Computed values

NiCuBi (P4/nmm) by r2SCAN => nearest neighbours (Ni–Cu) 2.50 Å, nearest neighbours (Ni–Bi) 2.71 Å
monoclinic MnTeSe4 (C2/m) by r²SCAN+rVV10 => elastic constant (C46) -5.9 GPa
trigonal SnCa2Rb3Cl9 (P-3m1) by r²SCAN+rVV10 => mean Bader basin volume (Rb) 32.6 Å³, mean Bader basin volume (Ca) 12.4 Å³, mean Bader basin volume (Sn) 20.5 Å³, mean Bader basin volume (Cl) 36.2 Å³
C2H8Cl3MnN (P21/c) by r²SCAN+rVV10 => distance to the next valence band of its spin 0.00 eV
tetragonal C28H16N10NiS4 (I-4) by HSE06 => computed least direct gap 2.29 eV
orthorhombic WIn2O6 (Pnnm) by r2SCAN => bulk modulus 121 GPa
rhombohedral Sc8GeAs3Te4 (R-3m) by r2SCAN => mean Bader charge (Sc) 1.61 e, mean Bader charge (Ge) -1.99 e, mean Bader charge (As) -1.86 e, mean Bader charge (Te) -1.33 e
monoclinic Np2TlK3Se6 (C2/m) by r²SCAN+rVV10 shifted to the HSE06 gap => refractive index at 589 nm (at 13° from c) 2.41, refractive index at 589 nm (at 26° from a) 2.60, refractive index at 589 nm (along b) 2.80
trigonal SnHoCsCl6 (P312) by r²SCAN+rVV10 => mean Bader basin volume (Cs) 39.8 Å³, mean Bader basin volume (Ho) 14.7 Å³, mean Bader basin volume (Sn) 22.4 Å³, mean Bader basin volume (Cl) 35.8 Å³
tetragonal AlGaRh4Ni2 (P4/mmm) by r2SCAN => reflectance (450 nm) 61 %, reflectance (550 nm) 64 %, reflectance (633 nm) 62 %, reflectance (650 nm) 61 %
tetragonal Zn2Cu5Ge (I4/mmm) by r2SCAN => colour CIELAB (L*) 87, colour CIELAB (a*) -2, colour CIELAB (b*) 14, colour CIELAB (C*) 14
Rb2ThBr2Cl4 (I4/mmm) by r²SCAN+rVV10 => energy of formation -2.32 eV/atom
C18H14O3 (P-1) by r²SCAN+rVV10 => nearest neighbours (C–H) 1.08 Å, nearest neighbours (C–O) 1.22 Å, nearest neighbours (C–C) 1.34 Å
Cs2U3ReO12 (R-3m) by r²SCAN+U => distance to the next valence band of its spin 0.00 eV
Ca2Pt3O8 (C2/m) by HSE06 => computed least direct gap 3.27 eV, computed band gap with spin-orbit coupling 3.21 eV, computed least direct gap with spin-orbit coupling 3.30 eV
orthorhombic InMg2Sr6 (Fmmm) by r2SCAN => site moments (In) -0.06 μB
tetragonal Au4Cu5Rh (P4/mmm) by r2SCAN => electrons per atom (filled shells, Rh 4d) 8.4, band centre from the Fermi level (filled shells, Rh 4d) -2.27 eV, electrons per atom (filled shells, Cu 3d) 9.8, band centre from the Fermi level (filled shells, Cu 3d) -2.54 eV, electrons per atom (filled shells, Au 5d) 9.7, band centre from the Fermi level (filled shells, Au 5d) -4.90 eV
monoclinic Mo6ZrCs8O24 (C2/m) by r2SCAN => electron mass (at 13° from the normal to the bc plane) 5.9 m_e, electron mass (at 13° from c) 22 m_e
Li3SbO4 (P2/c) by r2SCAN => nearest neighbours (Sb–O) 1.93 Å, nearest neighbours (Li–O) 2.03 Å
monoclinic CuCaBaS3 (C2/m) by r2SCAN => elastic constant (C11) 54.2 GPa, elastic constant (C12) 31.6 GPa, elastic constant (C13) 28.5 GPa, elastic constant (C22) 91.0 GPa, elastic constant (C23) 20.3 GPa, elastic constant (C33) 66.4 GPa
K2HgAuCl6 (C2/m) by HSE06 => computed band gap 1.53 eV
tetragonal OsRb4O4 (I4/m) by r2SCAN => volume 20.8 Å³/atom
orthorhombic InLaGe (Cmcm) by r2SCAN => reflectance (450 nm) 59 %, reflectance (550 nm) 60 %, reflectance (633 nm) 57 %, reflectance (650 nm) 57 %
orthorhombic AgBaGe2 (Cmcm) by r2SCAN => plasma frequency 3.22 eV, rms Fermi velocity 6.23 ×10⁵ m/s, resistivity times mean free path 31.6 ×10⁻¹⁶ Ω m², lowest plasma frequency 1.06 eV, highest plasma frequency 4.42 eV, resistivity times mean free path along best axis 17.8 ×10⁻¹⁶ Ω m²
monoclinic Al18Ni3Co5 (Cm) by r2SCAN => states at the Fermi level 0.19 per eV per atom
orthorhombic La2Ba2Se5 (Cmce) by r²SCAN+rVV10 => elastic constant (C44) 33.9 GPa, elastic constant (C55) 26.4 GPa, elastic constant (C66) 13.9 GPa
orthorhombic TaZr3 (Pmmn) by r2SCAN => permittivity at 633 nm (ε1) -3.8, permittivity at 633 nm (ε2) 18
cubic Eu3Sb5O12 (I-43m) by r2SCAN => electrons per atom (filled shells, Eu 5d) 1.1, band centre from the valence band top (filled shells, Eu 5d) -3.40 eV, electrons per atom (filled shells, Eu 4f) 6.2, band centre from the valence band top (filled shells, Eu 4f) -1.26 eV, electrons per atom (filled shells, Sb 5s) 1.5, band centre from the valence band top (filled shells, Sb 5s) -6.12 eV
hexagonal LaHICl (P6_3mc) by r²SCAN+rVV10 => electron mass (in the ab plane) 3.1 m_e, electron mass (along c) 20 m_e
K3Eu(PO4)2 (P21/m) by r²SCAN shifted to the HSE06 gap => onset of direct absorption at 1 per μm 2.90 eV, computed onset above band gap 0.06 eV, onset of direct absorption at 10 per μm 3.00 eV, direct absorption at 589 nm 0.00 per μm, efficiency of an ideal solar cell 0.5 μm thick by direct absorption 5.8 %
tetragonal Ga2Co2Mg (P4/m) by r2SCAN => largest spin moment within a sphere 1.25 μB, best other order less best altermagnet -14 meV per magnetic atom
tetragonal Rh2YSi2 (I4/mmm) by r2SCAN => mean Bader charge (Y) 1.77 e, mean Bader charge (Rh) -1.09 e, mean Bader charge (Si) 0.20 e